Computed values

## AlSb (F-43m, cubic), Mg_Al substitutional defect at a 30° Shockley partial with Sb core, Burgers vector 1/6⟨112⟩, line along ⟨110⟩, glide plane (111), core structure: glide set, with its core atoms paired along the line, one defect per 17.5 Å of line
r²SCAN results
nearest-neighbour distance of Mg in the bulk, charge state -1: 2.76 Å
Löwdin charge of Mg in the bulk, charge state -1: 1.36 e

## Ge(100)-(2×1), with one SH and one H on each dimer, and every SH on the same side of the row, etch step (*Ge)2(*GeH)Ge(SH) + HF(g) + H2O(g) → (*Ge)(*GeH)GeF(SH) + *GeH + H2O(g) (HF breaking the Ge-Ge back bond, with H2O as the proton's relay), at a site where one Ge atom starts bonded to S at 2.26, Ge at 2.45, Ge at 2.46, Ge at 2.50 Å, 1.28 nm² cell
ωB97M-V//r²SCAN+rVV10 results
remark: not checked against measurements
joint adsorption energy of both molecules prior to reaction, with negative values for bound states: -1.02 eV
E_rxn, isolated reactants to isolated products: 0.45 eV
overall reaction energy at the most favorable site found, separated reactants to separated products: 0.20 eV
energy of reaction from the isolated reactants to the adsorbed products, without desorption: -0.06 eV

## Bi adatom on Rh(111), before reaction with the surface
r²SCAN+rVV10 results
remark: this method missed its lab check; the slab's magnetism may be an artefact
E_bind vs. free atom (> 0 if bound): 4.34 eV

## interstitial C at the coincidence interface of Si-terminated CoSi2(111) with Ti(0001), one solute atom per 0.86 nm², matched at 7:12 surface cells, rotated by 10.9°, Ti strained by -2.2% and -2.2%
RPBE results
remark: not checked against measurements; an idealized interface, with no sites tried inside the Ti; the partner has distorted; it's nearly two separate defects in one place; it has slipped into the other material's first layer; the interface was relaxed in a higher electronic state
segregation energy from its most stable form, which pushes one Co off its site into an interstice, in bulk CoSi2 (negative if bound) (most stable site): -4.19 eV